DFT results

When SiC [Iba2] is calculated with GGA-PBEsol (remark: doubtful: it includes the strain energy of another functional's geometry), the heat of formation is 0.38 eV/atom. Experiment gives SiC (phase not stated) a formation enthalpy of -65.3 kJ/mol (298 K). We ran GGA-PBEsol on the neutral point defect La_Al in hexagonal Al2La2I [#194] (30-atom supercell, referenced to the pure elements) and found that its defect formation enthalpy ΔH_f is 2.57 eV. When tetragonal CuAl [#123] is calculated with r²SCAN (remark: doubtful: the cell and its end members may not have kept one structure), the mixing energy relative to Cu and Al in the Fm-3m structure is -172.5 meV/atom. We ran r2SCAN+rVV10 on Sn2BiSb3Te8 [Pm] (remark: doubtful: it includes the strain energy of another functional's geometry) and found that its heat of formation is -0.20 eV/atom. We ran r2SCAN+D3(BJ) on trigonal ordered PtTe0.5S1.5 [#164] and found that its V/N is 20.9 Å^3/atom. We ran PBE+D3(BJ) on trigonal ZnCdSeTe (11-20) [#156] (6.5 Å thick film) and found that its conduction band minimum below the vacuum level is 3.63 eV. We ran GGA-PBEsol on a two-dimensional structure of monoclinic SnVSe4 [#12] (N = 2 layers) and found that its mean density of states in a window of roughly ±0.2 eV centred on E_F is 0.476 states/eV per atom and its largest atomic spin magnetic moment is 0.756 μB. When trigonal Sn2CGe (11-20) [#156] (3.9 Å thick film) is calculated with GGA-PBE, the conduction band minimum below the vacuum level is 4.09 eV. When trigonal HfSe2 [#164] (biaxially strained by -1.5% in the (0001) plane) is calculated with PBE+D3(BJ), the lattice parameter a is 3.660 Å and the c-axis lattice parameter is 6.113 Å. When unstrained HfSe2 (1T, P-3m1) is measured, a = 3.74, c = 6.14 Å. We ran PBE+D3(BJ) on rhombohedral Ga2CS (11-20) [#160] (7.0 Å thick film) and found that its conduction band minimum below the vacuum level is 4.27 eV. We ran vdW-DF on monoclinic ordered PbSe0.6Te0.4 (100) [#12] (12.7 Å thick film) and found that its ionisation energy is 4.79 eV. When the point defect Ag_Cd (site 1 of 3) in trigonal Zn2Cd3BeS6 [#156] (substituted fraction x = 1/9) is calculated with GGA-PBEsol, the substitution energy E_sub is 1.64 eV. When a two-dimensional structure of monoclinic VAlTe4 [#10] (N = 2 layers) is calculated with PBE+D3(BJ) (remark: doubtful), the largest atomic spin magnetic moment is 1.324 μB. When trigonal NbVN2 (11-20) [#156] (7.8 Å thick film) is calculated with PET-OMat-S (machine-learned potential), the surface energy per unit area is 1.26 J m⁻². We ran HSE on the point defect As_Te in a sheet of GaTe (substituted fraction x = 1/18) (remark: doubtful) and found that its ionisation energy is 5.45 eV. We ran r²SCAN on ThCr2Si2-type Zn2BaP2 (remark: doubtful: the average over energy may be far from the value at the Fermi level itself, and can even change the other way) and found that its mean density of states in a window of roughly ±0.4 eV centred on E_F is 0.042 states/eV per atom. We ran GGA-PBEsol on the point defect Ge_As in chalcopyrite MgSiAs2 (substituted fraction x = 1/16) and found that its net spin magnetization integrated over the cell is 1 μB and its largest atomic spin magnetic moment is 0.127 μB. When dhcp Co (0001) [#194] (4.0 Å thick film) is calculated with WC, the theoretical band-gap energy is 0.00 eV. Measurements on bulk Co (phase not stated) find a band gap of 0 eV (a metal, no gap). When orthorhombic Al6As4SbP [#21] is calculated with r²SCAN, the theoretical band-gap energy is 1.52 eV. We ran MACE-MPA-0 (machine-learned potential) on orthorhombic VGaLiS4 [#74] and found that its V/N is 18.7 Å^3/atom. We ran GGA-PBE on monoclinic SiGe2S6 [#5] and found that its m_e* is 0.53 m₀. We ran PBEsol+D3(BJ) on a neutral Te vacancy in Zn2SeTe [P-4m2] (32-atom cell, from the pure elements) (remark: doubtful: it includes the strain energy of another functional's geometry) and found that its defect formation enthalpy ΔH_f is 3.13 eV. When monoclinic Ti6CN5 (100) [#12] (13.6 Å thick film) is calculated with GGA-PBEsol, the work function Φ is 2.88 eV. We ran GGA-PBEsol on Ga substituting for Ti (site 1 of 2) in MnNiTi2O6 [R3] (1 in 8) (remark: not the ground state) and found that its substitution energy E_sub is 3.84 eV.